At the rev-vdW-DF2 level, rhombohedral Bi$_{2}$S$_{3}$ (R$\bar{3}$m, No. 166) ((0001)-plane biaxial strain: +1.5%, cell clamped out of plane) shows a lowest optical phonon frequency at Γ (imaginary shown as negative) of 40.30 1/cm.